Calculated properties

Task: estimate the scalar-relativistic r²SCAN result for an isolated pair of neutral Li and Be atoms (lowest electronic state found, spin-unrestricted).
Answer: ⟨S^2⟩ at 0.25 Å separation 3.75, ⟨S^2⟩ at 0.3 Å separation 3.75, ⟨S^2⟩ at 0.35 Å separation 3.75, ⟨S^2⟩ at 0.4 Å separation 3.75, ⟨S^2⟩ at 0.45 Å separation 3.75 and ⟨S^2⟩ at 0.5 Å separation 3.75

Task: estimate the scalar-relativistic r²SCAN result for an isolated pair of neutral Ca and Hg atoms (lowest electronic state found, spin-unrestricted).
Answer: ⟨S^2⟩ at 0.3 Å separation 0.00, ⟨S^2⟩ at 0.35 Å separation 0.00, ⟨S^2⟩ at 0.4 Å separation 0.00, ⟨S^2⟩ at 0.45 Å separation 0.00, ⟨S^2⟩ at 0.5 Å separation 6.01 and ⟨S^2⟩ at 0.6 Å separation 6.00

Q: What does scalar-relativistic r²SCAN give for the molybdenum–ruthenium neutral-atom pair in isolation (spin-polarized (unrestricted), lowest state found)?
A: The ⟨S^2⟩ at 1.3 Å separation is 2.01, the ⟨S^2⟩ at 1.4 Å separation is 2.09, the ⟨S^2⟩ at 1.5 Å separation is 2.29, the ⟨S^2⟩ at 1.6 Å separation is 2.22, the ⟨S^2⟩ at 1.8 Å separation is 2.17 and the ⟨S^2⟩ at 2 Å separation is 2.30.

Q: What does scalar-relativistic r²SCAN give for the palladium–barium neutral-atom pair in isolation (spin-polarized (unrestricted), lowest state found)?
A: The ⟨S^2⟩ at 0.8 Å separation is 2.03, the ⟨S^2⟩ at 0.9 Å separation is 0.00, the ⟨S^2⟩ at 1 Å separation is 0.00, the ⟨S^2⟩ at 1.1 Å separation is 0.00, the ⟨S^2⟩ at 1.2 Å separation is 0.00 and the ⟨S^2⟩ at 1.3 Å separation is 0.00.

Q: What does scalar-relativistic r²SCAN give for an isolated pair of neutral Nb and Cd atoms (lowest electronic state found, spin-unrestricted)?
A: The ⟨S^2⟩ at 0.7 Å separation is 3.77, the ⟨S^2⟩ at 0.8 Å separation is 8.76, the ⟨S^2⟩ at 0.9 Å separation is 3.78, the ⟨S^2⟩ at 1 Å separation is 3.77, the ⟨S^2⟩ at 1.1 Å separation is 3.77 and the ⟨S^2⟩ at 1.2 Å separation is 3.77.

Q: What does scalar-relativistic r²SCAN give for the manganese–iodine neutral-atom pair in isolation (spin-polarized (unrestricted), lowest state found)?
A: The ⟨S^2⟩ at 2.2 Å separation is 12.01.

Task: estimate the scalar-relativistic r²SCAN result for the neon–iodine neutral-atom pair in isolation (spin-polarized (unrestricted), lowest state found).
Answer: ⟨S^2⟩ at 1.1 Å separation 0.76, ⟨S^2⟩ at 1.2 Å separation 0.76, ⟨S^2⟩ at 1.3 Å separation 0.75, ⟨S^2⟩ at 1.4 Å separation 0.75, ⟨S^2⟩ at 1.5 Å separation 0.75 and ⟨S^2⟩ at 1.6 Å separation 0.75

Q: What does scalar-relativistic r²SCAN give for the helium–technetium neutral-atom pair in isolation (spin-polarized (unrestricted), lowest state found)?
A: The ⟨S^2⟩ at 0.7 Å separation is 3.76, the ⟨S^2⟩ at 0.8 Å separation is 3.76, the ⟨S^2⟩ at 0.9 Å separation is 3.76, the ⟨S^2⟩ at 1 Å separation is 3.75, the ⟨S^2⟩ at 1.1 Å separation is 3.75 and the ⟨S^2⟩ at 1.2 Å separation is 3.75.